Calculated properties

formula; case; theory; remark; activation barrier from the adsorbed reactant [eV]
ring-to-chain isomerization of adsorbed C6 on Mo(321); chain-C6: a chain of bare carbon atoms, ring-C6: a ring of bare carbon atoms; RPBE//rev-vdW-DF2; -; 0.44
Ru–acac bond cleavage on Ru(10-11) (Ru(acac)(CO)2* → Ru(CO)2* + acac*); acac: acetylacetonate; r2SCAN+rVV10//rev-vdW-DF2; the same calculation in rev-vdW-DF2 missed its lab check; 1.29